Task: estimate the MACE-MPA-0 (machine-learned potential) result for V2Ni2GeSi [P4mm, #99].
Answer: E_form -0.4 eV/atom

Q: What does rSCAN give for Co2GaBiO6 [R3, #146] (remark: not the ground state; doubtful: it includes the strain energy of another functional's geometry)?
A: The E_form is -1.4 eV/atom.

Task: estimate the r²SCAN result for Li2GaF5 [P4/mmm].
Answer: E_form -2.7 eV/atom

Q: What does SCAN give for MgZrNi2 [Fm-3m]?
A: The E_form is -0.4 eV/atom.

Q: What does PET-OMat-S (machine-learned potential) give for Mo3Sb [Pm-3n, #223]?
A: The E_form is 0.1 eV/atom.

Q: What does HSE give for BaAg5 [F-43m]?
A: The E_form is -0.1 eV/atom.

Q: What does HSE give for Ta4CoCuAl4 [Amm2, #38]?
A: The E_form is -0.3 eV/atom.

Q: What does SCAN give for TiPtCoAl [F-43m] (remark: not the ground state)?
A: The E_form is -1.1 eV/atom.

Q: What does r²SCAN give for WPdNi2 [I-4m2, #119]?
A: The E_form is 0.0 eV/atom.

Q: What does MACE-MPA-0 (machine-learned potential) give for Ce3InN [Pm-3m]?
A: The E_form is -0.8 eV/atom.

Task: estimate the r²SCAN+rVV10 result for ZrRuNiIn [F-43m, #216].
Answer: E_form -0.4 eV/atom

Q: What does GGA-PBEsol give for LiCdP [P63mc]?
A: The E_form is -0.4 eV/atom.

Task: estimate the r²SCAN result for La2Sr2S3OCl2 [Pm, #6].
Answer: E_form -2.6 eV/atom

Q: What does SevenNet-l3i5 (machine-learned potential) give for MoW2Ru3Ni6 [C2/m, #12]?
A: The E_form is 0.0 eV/atom.

Task: estimate the HSE result for Sc2HfP2 [Immm, #71].
Answer: E_form -1.2 eV/atom

Q: What does GGA-PBEsol give for half-Heusler LiInGe?
A: The E_form is -0.3 eV/atom.

Task: estimate the GGA-PBEsol result for HfWSn [I4/mmm, #139].
Answer: E_form -0.1 eV/atom

Task: estimate the GGA-PBEsol result for InAl4SbAs4 [R3m, #160].
Answer: E_form -0.3 eV/atom

Task: estimate the HSE result for CaRh2B2 [Fddd] (remark: doubtful: it includes the strain energy of another functional's geometry).
Answer: E_form -0.7 eV/atom

Q: What does PET-OMat-S (machine-learned potential) give for TaVAu10 [Imm2] (remark: not the ground state)?
A: The E_form is 0.0 eV/atom.

Q: What does r²SCAN+SOC give for TaTi3CN [Cm, #8] (remark: doubtful: it includes the strain energy of another functional's geometry)?
A: The E_form is -1.0 eV/atom.

Task: estimate the r²SCAN result for CaPb4Se5 [I4/m, #87].
Answer: E_form -1.0 eV/atom

Q: What does GGA-PBEsol give for Ca3MgPNI2 [Pm, #6]?
A: The E_form is -1.3 eV/atom.

Task: estimate the r²SCAN result for Al4NPAs2 [Amm2, #38].
Answer: E_form -0.6 eV/atom

Task: estimate the LDA result for MgNiPtZn [F-43m, #216].
Answer: E_form -0.5 eV/atom

Task: estimate the r²SCAN result for CaMgAu2Si [I-4m2, #119].
Answer: E_form -0.6 eV/atom

Task: estimate the AM05 result for SrAu2GeS2Se2 [C2, #5].
Answer: E_form -0.6 eV/atom

Task: estimate the SevenNet-l3i5 (machine-learned potential) result for Rb2CaI3Cl [Immm].
Answer: E_form -1.8 eV/atom

Task: estimate the rVV10 result for ZrGe2S2Se4 [C2, #5].
Answer: E_form -0.5 eV/atom

Q: What does r²SCAN give for BaSr2CaSe4 [P2/m, #10]?
A: The E_form is -2.3 eV/atom.

Q: What does rVV10 give for HfWPtS6 [P3m1, #156]?
A: The E_form is -0.9 eV/atom.

Q: What does HSE give for Zr3Nb3Ir2 [R32, #155] (remark: doubtful: it includes the strain energy of another functional's geometry)?
A: The E_form is -0.5 eV/atom.